Compound, Case, Theory, Remark, Result
gaseous GaCl(NH2)2, name: diamidochlorogallium, G0W0@ωB97X-D3(BJ)//ωB97X-D3(BJ), not checked against measurements, "binding energy of occupied level 8, counted from the highest, with levels of like energy grouped 16.8 eV; binding energy of occupied level 9, counted from the highest, with levels of like energy grouped 24.4 eV; binding energy of occupied level 10, counted from the highest, with levels of like energy grouped 25.8 eV; binding energy of occupied level 11, counted from the highest, with levels of like energy grouped 26.7 eV; binding energy of occupied level 12, counted from the highest, with levels of like energy grouped 26.7 eV; binding energy of occupied level 13, counted from the highest, with levels of like energy grouped 27.3 eV"
AlAs (F-43m) with Si on 3.12% of the As sites (6.8×10²⁰ cm⁻³), "periodic array of neutral dopants, at the undoped r2SCAN lattice", DFT-r2SCAN, not checked against measurements, mean Δa/a_0 (free cell) 0.042 %; relative change in lattice parameter per unit dopant concentration 0.62 Å³; theoretical shift in band-gap energy when only the dopants' lattice strain is included 0.002 eV